First-principles data

Within BEEF-vdW, tetragonal InCu3Sr2Ge4 [P-4m2, #115] is found to have a density of states within about 0.4 eV of the Fermi energy of 0.327 states/eV per atom.
Within DFT (PBEsol), the (11-20) surface of hexagonal AuBaGe [P-6m2, #187] (8.9 Å thick layer) is found to have an E_vac − EF of 3.22 eV.
Within DFT (PBEsol), the (11-20) surface of SrAgCu [P-6m2] (6.7 Å film) (remark: doubtful) is found to have a density of states within about 0.2 eV of the Fermi energy of 0.368 states/eV per atom.
Within PET-OMAD-S (machine-learned potential), orthorhombic Rh2W [Pnma, #62] is found to have a mean atomic volume of 14.1 A^3/atom.
A Cu substitutional on Rh in orthorhombic Al2NiRhLa [Cmme, #67] (1 of 6 replaced) was studied in r²SCAN+SOC, where its density of states within about 0.4 eV of the Fermi energy equals 0.639 states/eV per atom.
Within SevenNet-l3i5 (machine-learned potential), trigonal AlInAsSb [P3m1, #156] is found to have a Hill shear modulus of 19.64 GPa, a VRH Young's modulus of 51.95 GPa, a C11 of 76.29 GPa, a C12 of 35.30 GPa, a C13 of 33.10 GPa and a C33 of 84.48 GPa.
The (11-20) surface of rhombohedral Ga4InAsSb4 [R3m, #160] (8.6 Å thick layer) was studied in DFT (PBEsol), where its E_vac − E_CBM equals 4.02 eV.
Within AM05, a F substitutional on O (3-fold site) in orthorhombic Cu2SrO3 [Cmmm, #65] (1 of 18 replaced) (remark: doubtful: it includes the strain energy of another functional's geometry) is found to have an energy of substitution of -1.13 eV.
tetragonal In3AuTi4 [P4/mmm, #123] was studied in DFT (PBEsol), where its mean atomic volume equals 17.9 A^3/atom.
Within DFT (PBEsol), the (100) surface of Ti3Zn2Ga [Cmmm] (5.9 Å film) is found to have a density of states within about 0.2 eV of the Fermi energy of 1.308 states/eV per atom.
The (111) surface of K2VBr6 [Fm-3m] (11.7 Å film) was studied in r²SCAN+D3(BJ)-ATM (remark: doubtful: the run may have ended in a false, metastable or unconverged electronic or spin state), where its calculated VBM–CBM gap equals 0.00 eV.
Within DFT-LDA, the (111) surface of cubic magnesium germanide (3.7 Å thick layer) is found to have an E_vac − E_CBM of 3.09 eV.